[PET-OMat-S (machine-learned potential)] BiSnCuIn [#156]: lowest optical phonon frequency at Γ (imaginary shown as negative) = 69.33 cm⁻¹
[MACE-MPA-0 (machine-learned potential)] HfWVC3 [P-3m1], at 5 GPa: lowest optical phonon frequency at Γ (imaginary shown as negative) = 62.94 cm⁻¹
[MACE-MPA-0 (machine-learned potential)] AgNi [#65]: lowest optical phonon frequency at Γ (imaginary shown as negative) = -58.19 cm⁻¹
[LDA] Sb₅Sn [#155]: lowest optical phonon frequency at Γ (imaginary shown as negative) = -31.30 cm⁻¹